Calculated properties

Calculations on a film of Au(111) on ZnO(101̄0) (wurtzite structure) with r2SCAN+rVV10 with HSE06 band edges yield an electron barrier height of 0.684 eV. Experiment gives Au on ZnO a Schottky barrier for electrons of 0.67 eV (chemically cleaned, air-exposed, C-V).
With HSE06 with r2SCAN's spin-orbit shift, we obtain for monolayer CdPSe₃ stacked on monolayer In2Se3-tet a computed energy gap of In₂Se₃-tet of 1.50 eV and a computed energy gap of CdPSe₃ of 2.37 eV.
Calculations on a TbAs(100)/TaSi₂(0001) junction with r2SCAN+rVV10 yield a work of separation W_sep of 1.98 J/m^2, a minimum interfacial distance of 2.63 angstrom and a V_CPD of -0.269 eV.
Calculations on a HoMg(110)/Ca₃SnO(110) junction with r2SCAN+rVV10 (remark: this method failed a lab check: work of separation) yield a work of separation W_sep of 1.01 J/m^2.
With r2SCAN+rVV10, we obtain for Fd-3m Si(100) on I41/a CaMoO4(001) a work of separation W_sep of 1.44 J/m^2, a minimum interfacial distance of 1.66 angstrom and an interfacial dipole energy of 0.345 eV.
Calculations on Ca₃VN₃(001) deposited on GaP(110) with r2SCAN+rVV10 with HSE06 band edges yield a hole barrier from Ca₃VN₃ into GaP of 0.00481 eV and an electron barrier from GaP into Ca₃VN₃ of -0.300 eV.
With r2SCAN+rVV10 with HSE06's edges, we obtain for tetragonal HfGeO₄ in I4₁/a an electron Schottky barrier at the Al(111) contact from r2SCAN+rVV10 with HSE06 band edges of 1.79 eV and a r2SCAN+rVV10 Schottky barrier (EF − E_VBM) against Al(111) using HSE06 band edges of 4.46 eV.
Calculations on I-42d AgInSe2(101) on Pmc21 AlGaN2(100) [wurtzite (11-20)] with r2SCAN+rVV10 yield a work of separation W_sep of 1.07 J/m^2, a minimum interfacial distance of 2.18 angstrom and an interfacial dipole energy of 0.561 eV.
With r2SCAN+rVV10 with HSE06 band edges, we obtain for ZrSe₂(0001) deposited on hexagonal MoS₂(0001) a hole barrier from ZrSe₂ into MoS₂ of 0.0100 eV and an electron barrier from MoS₂ into ZrSe₂ of -0.591 eV.
Calculations on Pm-3m NdZn(111) on P-3m1 BaMg2P2(0001) with r2SCAN+rVV10 with HSE06 band edges (remark: this method failed a lab check: a barrier's change between two metals on one substrate; 4f levels left out) yield an electron barrier height of 0.0558 eV and a hole barrier height of 1.70 eV.
Calculations on NiO(100) deposited on CuFeO₂(011̄2) with r2SCAN+rVV10 with HSE06 band edges yield a hole barrier from NiO into CuFeO₂ of -1.09 eV and an electron barrier from CuFeO₂ into NiO of 1.83 eV.
Calculations on a LaPd₃(100)/AuSn(101̄1) junction with r2SCAN+rVV10 yield a work of separation W_sep of 2.90 J/m^2, a minimum interfacial distance of 2.61 angstrom and a V_CPD of 0.185 eV.
With DFT-HSE06, we obtain for trigonal Bi₄Mg₅Ba in P3̄m1 (remark: without spin-orbit coupling) a computed band-gap energy of 0.58 eV.
Calculations on a Ge0.25Si0.75/Ge0.84375Si0.15625 heterostructure grown on Ge0.25Si0.75(110) with HSE06+SOC yield an electron barrier from Ge0.25Si0.75 into Ge0.84375Si0.15625 of 0.179 eV, a hole barrier from Ge0.25Si0.75 into Ge0.84375Si0.15625 of -0.633 eV, a computed energy gap of Ge0.25Si0.75 of 1.04 eV and a computed energy gap of Ge0.84375Si0.15625 of 0.581 eV.
Calculations on a WP₂(111)/SrMg₂As₂(0001) junction with r2SCAN+rVV10 yield a minimum interfacial distance of 2.40 angstrom and an interfacial dipole energy of 1.25 eV.
With r2SCAN+rVV10, we obtain for Fm-3m CoSi2(110) on R32 Ga7Te10(01-12) (remark: this method failed a lab check: work of separation) a work of separation W_sep of 1.10 J/m^2.
Calculations on MgAl₂O₄(110) deposited on InP(110) with r2SCAN+rVV10 with HSE06 band edges yield a hole barrier from MgAl₂O₄ into InP of -3.41 eV and an electron barrier from InP into MgAl₂O₄ of 2.48 eV.
Calculations on a Co₂Si(101)/cubic CdS(110) junction with r2SCAN+rVV10 (remark: this method failed a lab check: work of separation) yield a work of separation W_sep of 1.87 J/m^2.
With r2SCAN+rVV10 with HSE06 band edges, we obtain for P42/mnm NiF2(100) on P63/mmc MoTe2(0001) a hole barrier from NiF₂ into MoTe₂ of -3.74 eV and an electron barrier from MoTe₂ into NiF₂ of 1.04 eV.
Calculations on P63/mmc TlInS2(10-14) on Fd-3m Si(111), fit 3 with r2SCAN+rVV10 yield a minimum interfacial distance of 2.15 angstrom.
With r2SCAN+rVV10 with HSE06 band edges, we obtain for BaAgSb(0001) deposited on rhombohedral Al₂O₃(0001) a hole barrier from BaAgSb into Al₂O₃ of 5.55 eV and an electron barrier from Al₂O₃ into BaAgSb of -2.29 eV.
With r2SCAN+rVV10 with HSE06 band edges, we obtain for AgGaS₂(101) deposited on BaSnO₃(100) a hole barrier from AgGaS₂ into BaSnO₃ of 1.61 eV and an electron barrier from BaSnO₃ into AgGaS₂ of 1.30 eV.
Calculations on a TiRu(111)/Au(111) junction with r2SCAN+rVV10 yield a work of separation W_sep of 3.37 J/m^2, a minimum interfacial distance of 2.61 angstrom and a V_CPD of -0.910 eV.
Calculations on a MgTe₀.₂₅S₀.₇₅/InP heterostructure grown on InP(110) with HSE06+SOC (remark: this method failed a lab check: barrier for electrons) yield an electron barrier from MgTe0.25S0.75 into InP of -0.794 eV.
Calculations on a HfB₁₂(100)/Sb₂Te₃(0001) junction with r2SCAN+rVV10 yield a minimum interfacial distance of 2.28 angstrom and an interfacial dipole energy of -0.330 eV.
With r2SCAN+rVV10, we obtain for a Bi₂OS₂(001)/tetragonal BaTiO₃(100) junction a work of separation W_sep of 1.29 J/m^2, a minimum interfacial distance of 2.59 angstrom and an interfacial dipole energy of -0.0420 eV.
With r2SCAN+rVV10, we obtain for a KLuS₂(101̄4)/PbSe(110) junction, fit 2 a work of separation W_sep of 0.481 J/m^2, a minimum interfacial distance of 2.96 angstrom and an interfacial dipole energy of -0.555 eV.
Calculations on Ca on top of InP(110) with DFT-r2SCAN yield an interfacial energy per unit area (γ_int) of -3.16 J/m^2.
With r2SCAN+rVV10 with HSE06 band edges, we obtain for a Ta(110) contact to MgSe(100) (remark: this method failed a lab check: a barrier's change between two metals on one substrate) an electron barrier height of -0.213 eV and a hole barrier height of 2.75 eV.
Calculations on a film of Ag(001) on Mg₂SiO₄(100) (olivine structure) with r2SCAN+rVV10 (remark: this method failed a lab check: a work of adhesion's change between two substrates) yield a work of separation W_sep of 0.850 J/m^2, an interfacial work of adhesion (bounded above by 2γ of the metal) of 0.848 J/m^2 and a θc of 110 °.
Calculations on an Au(111) contact to Mg₂Sn(111) with r2SCAN+rVV10 with HSE06 band edges (remark: this method failed a lab check: a barrier's change between two metals on one substrate) yield an electron barrier height of 0.0655 eV and a hole barrier height of -0.0244 eV.
With r2SCAN+rVV10 with HSE06 band edges, we obtain for TaON(100) deposited on ZnO(101̄0) a hole barrier from TaON into ZnO of -0.414 eV and an electron barrier from ZnO into TaON of 0.142 eV.